{"compound": "tetragonal AlCu3Sc4", "space_group": "P4/mmm", "method": "r2SCAN", "C11 [GPa]": 164, "C12 [GPa]": 36.8, "C13 [GPa]": 71.0, "C33 [GPa]": 131, "C44 [GPa]": 64.6, "C66 [GPa]": 29.2}
{"compound": "monoclinic ZnY2O4", "space_group": "C2/m", "method": "r2SCAN", "C44 [GPa]": 38.2, "C55 [GPa]": 68.5, "C66 [GPa]": 82.3, "C15 [GPa]": -41.9, "C25 [GPa]": -26.8, "C35 [GPa]": -16.3}
{"compound": "trigonal Ga2CrNb3C2", "space_group": "P3m1", "method": "r2SCAN", "C11 [GPa]": 297, "C12 [GPa]": 101, "C13 [GPa]": 125, "C33 [GPa]": 274, "C44 [GPa]": 120, "C14 [GPa]": 10.1}
{"compound": "Zr4FeN2", "space_group": "Cmcm", "method": "r2SCAN", "C11 [GPa]": 316, "C12 [GPa]": 103, "C13 [GPa]": 92.8, "C22 [GPa]": 314, "C23 [GPa]": 114, "C33 [GPa]": 319}
{"compound": "orthorhombic CdPtEu", "space_group": "Pnma", "method": "r2SCAN", "C11 [GPa]": 109, "C12 [GPa]": 59.8, "C13 [GPa]": 49.5, "C22 [GPa]": 99.3, "C23 [GPa]": 70.8, "C33 [GPa]": 122}
{"compound": "Sc2IrIn8", "space_group": "P4/mmm", "method": "r2SCAN", "C11 [GPa]": 129, "C12 [GPa]": 45.0, "C13 [GPa]": 55.3, "C33 [GPa]": 122, "C44 [GPa]": 24.7, "C66 [GPa]": 23.7}
{"compound": "orthorhombic In2PdYb", "space_group": "Cmcm", "method": "r2SCAN", "C44 [GPa]": 33.5, "C55 [GPa]": 56.9, "C66 [GPa]": 23.9}
{"compound": "Zr3Ir2AuAl3", "space_group": "P-62m", "method": "r2SCAN", "C11 [GPa]": 261, "C12 [GPa]": 99.0, "C13 [GPa]": 148, "C33 [GPa]": 182, "C44 [GPa]": 96.1}
{"compound": "MgSi", "space_group": "Pnma", "method": "r2SCAN", "C44 [GPa]": 32.4, "C55 [GPa]": 31.9, "C66 [GPa]": 28.3}
{"compound": "triclinic C5H5NICl", "space_group": "P-1", "method": "r2SCAN+rVV10", "C24 [GPa]": 0.6, "C25 [GPa]": -3.3, "C26 [GPa]": -3.3, "C34 [GPa]": 1.8, "C35 [GPa]": 7.0, "C36 [GPa]": 2.0}
{"compound": "HfPN3", "space_group": "C2/c", "method": "r2SCAN", "C11 [GPa]": 418, "C12 [GPa]": 121, "C13 [GPa]": 110, "C22 [GPa]": 316, "C23 [GPa]": 162, "C33 [GPa]": 452}
{"compound": "La2IrO6", "space_group": "P21/c", "method": "r2SCAN", "C11 [GPa]": 101, "C12 [GPa]": 67.3, "C13 [GPa]": 42.5, "C22 [GPa]": 159, "C23 [GPa]": 79.6, "C33 [GPa]": 125}
{"compound": "orthorhombic Ni8Ge2B3", "space_group": "Pmmn", "method": "r2SCAN", "C44 [GPa]": 95.3, "C55 [GPa]": 95.4, "C66 [GPa]": 132}
{"compound": "triclinic Cu2Se3O6", "space_group": "P-1", "method": "r2SCAN+rVV10", "C24 [GPa]": -2.8, "C25 [GPa]": -5.0, "C26 [GPa]": -0.6, "C34 [GPa]": 10.5, "C35 [GPa]": -4.8, "C36 [GPa]": -3.1}
{"compound": "monoclinic Mn2Ba2P2N", "space_group": "C2/m", "method": "r2SCAN", "C11 [GPa]": 133, "C12 [GPa]": 18.2, "C13 [GPa]": 25.8, "C22 [GPa]": 101, "C23 [GPa]": 43.9, "C33 [GPa]": 87.6}
{"compound": "monoclinic FeSc2GeSi", "space_group": "C2/m", "method": "r2SCAN", "C46 [GPa]": 1.7}
{"compound": "rhombohedral AlGaCu2Sc4", "space_group": "R-3m", "method": "r2SCAN", "C11 [GPa]": 162, "C12 [GPa]": 61.5, "C13 [GPa]": 48.3, "C33 [GPa]": 162, "C44 [GPa]": 38.0, "C14 [GPa]": -13.5}
{"compound": "orthorhombic HgAg2SiTe2Se2", "space_group": "Fmm2", "method": "r2SCAN+rVV10", "C44 [GPa]": 13.9, "C55 [GPa]": 20.3, "C66 [GPa]": 8.7}
{"compound": "triclinic Na2KP3O9", "space_group": "P-1", "method": "r2SCAN", "C44 [GPa]": 12.7, "C55 [GPa]": 16.8, "C66 [GPa]": 22.6, "C14 [GPa]": 2.7, "C15 [GPa]": 4.9, "C16 [GPa]": -3.1}
{"compound": "triclinic C14H11ClN2OS", "space_group": "P-1", "method": "r2SCAN+rVV10", "C24 [GPa]": 0.3, "C25 [GPa]": 0.1, "C26 [GPa]": 2.5, "C34 [GPa]": -5.5, "C35 [GPa]": -9.0, "C36 [GPa]": 1.5}
{"compound": "monoclinic ordered MnTe0.5Se1.5", "space_group": "Pm", "method": "r2SCAN+rVV10", "C44 [GPa]": 12.0, "C55 [GPa]": 11.3, "C66 [GPa]": 33.8, "C15 [GPa]": 6.9, "C25 [GPa]": -6.9, "C35 [GPa]": 0.1}
{"compound": "monoclinic CrCoKSe3", "space_group": "P21/m", "method": "r2SCAN", "C11 [GPa]": 38.3, "C12 [GPa]": 16.6, "C13 [GPa]": 18.9, "C22 [GPa]": 87.4, "C23 [GPa]": 11.1, "C33 [GPa]": 62.0}
{"compound": "monoclinic Be3K4O5", "space_group": "C2/c", "method": "r2SCAN", "C44 [GPa]": 20.9, "C55 [GPa]": 17.9, "C66 [GPa]": 22.8, "C15 [GPa]": 0.1, "C25 [GPa]": 3.8, "C35 [GPa]": 0.5}
{"compound": "olivine-type SmNaGeO4", "method": "r2SCAN", "C44 [GPa]": 38.8, "C55 [GPa]": 45.1, "C66 [GPa]": 42.7}